Computed values

LaThCo4B4 (Cmmm) was studied in DFT (r2SCAN), where its formation energy equals -0.45 eV per atom.
Within hybrid DFT (HSE06), Fe6O19Ta4 (P-31m) is found to have a calculated band gap of 3.58 eV.